{"formula": "PbGeO2", "sg": "Cm", "xc": "LDA", "remark": "doubtful", "direction-averaged hole mass mh (harmonic mean) [m₀]": 2.240}
{"formula": "Sc₃BN₄", "sg": "Pm", "xc": "optB86b-vdW", "average electron effective mass [m₀]": 0.89}